DFT results

crystal	space group	case	theory	remark	result
HfSiO4	I41/amd	Zn on Hf's site, charge -1, spin 1/2, about Cs symmetry, nucleus: Zn with 6 O at 2.06 to 2.26 Å, part of the defect, 2.7 Å from the atom with the most spin	DD-PBE0 on HSE06 geometries	this charge is never the stable one	C$_{Q}$(⁶⁷Zn) 16.0 MHz; Voronoi spin population of the atom 0.001 electrons
AlN	-	zinc substitutional on aluminum (Zn$_{Al}$), charge +1, spin 1, about Cs symmetry, nucleus: Zn with 4 N at 1.92 to 2.15 Å, part of the defect, 2.12 Å from the atom with the most spin	hybrid DFT (HSE06)	-	C$_{Q}$(⁶⁷Zn) -43.9 MHz; quadrupole asymmetry parameter 0.55; Voronoi spin population of the atom 0.101 electrons; PAW-sphere s spin population of the atom -0.030 electrons; spin-up minus spin-down p occupation in the atom's PAW sphere 0.050 electrons; d-orbital spin population in the atom's PAW sphere 0.091 electrons
ZnO	-	complex of a sulfur substitutional on oxygen and a sulfur substitutional on oxygen (S$_{O}$–S$_{O}$), charge +1, spin 1/2, about Cs symmetry, nucleus: Zn with 3 O at 1.94 to 1.95 Å and 1 S at 2.29 Å, 2.29 Å from the atom with the most spin, mean of 2 alike	r²SCAN on HSE06 geometries	this charge is never the stable one	C$_{Q}$(⁶⁷Zn) 17.1 MHz; Voronoi spin population of the atom 0.004 electrons
wurtzite GaN	P63mc	Cd on Ga's site next to Zn on Ga's site, charge -1, spin 1/2, about C1 symmetry, nucleus: Zn with 4 N at 2.00 to 2.02 Å, part of the defect, 2.01 Å from the atom with the most spin	hybrid DFT (HSE06)	-	C$_{Q}$(⁶⁷Zn) 16.9 MHz; quadrupole asymmetry parameter 0.56; Voronoi spin population of the atom 0.024 electrons; PAW-sphere s spin population of the atom -0.007 electrons; spin-up minus spin-down p occupation in the atom's PAW sphere 0.003 electrons; d-orbital spin population in the atom's PAW sphere 0.032 electrons
rutile SnO2	P42/mnm	Zn on Sn's site next to Zn on Sn's site, charge -3, spin 1/2, about Cs symmetry, nucleus: Zn with 6 O at 2.01 to 2.15 Å, part of the defect, 2.15 Å from the atom with the most spin	PBEsol on HSE06 geometries	a mean over unlike nuclei or directions; another electronic state than HSE06's	C$_{Q}$(⁶⁷Zn) 3.78 MHz; Voronoi spin population of the atom 0.037 electrons
corundum (Al$_{2}$O$_{3}$)	-	complex of a calcium substitutional on aluminum and a zinc substitutional on aluminum (Ca$_{Al}$–Zn$_{Al}$), charge -1, spin 1/2, about C1 symmetry, nucleus: Zn with 5 O at 1.90 to 2.25 Å, part of the defect, 2.33 Å from the atom with the most spin	r²SCAN on HSE06 geometries	-	C$_{Q}$(⁶⁷Zn) 19.9 MHz; Voronoi spin population of the atom 0.028 electrons
Si	-	complex of platinum at a substitutional site and zinc at a substitutional site (Pt$_{Si}$–Zn$_{Si}$), charge -1, spin 1/2, about Cs symmetry, nucleus: Zn with 3 Si at 2.35 to 2.37 Å and 1 Pt at 2.54 Å, part of the defect, 2.54 Å from the atom with the most spin	r²SCAN on HSE06 geometries	sensitive to the k-mesh	C$_{Q}$(⁶⁷Zn) 38.0 MHz; Voronoi spin population of the atom 0.022 electrons
c-In$_{2}$O$_{3}$	-	complex of a titanium substitutional on indium and a zinc substitutional on indium (Ti$_{In}$–Zn$_{In}$), charge +1, spin 1/2, on the In site with 6 O at a mean 2.19 Å and the In site with 6 O at a mean 2.19 Å, about C1 symmetry, nucleus: Zn with 4 O at 1.98 to 2.13 Å, part of the defect, 2.68 Å from the atom with the most spin	hybrid DFT (HSE06)	a lower, rearranged state exists	C$_{Q}$(⁶⁷Zn) -9.16 MHz; quadrupole asymmetry parameter 0.77; Voronoi spin population of the atom 0.001 electrons; PAW-sphere s spin population of the atom -0.004 electrons; spin-up minus spin-down p occupation in the atom's PAW sphere -0.004 electrons; d-orbital spin population in the atom's PAW sphere 0.010 electrons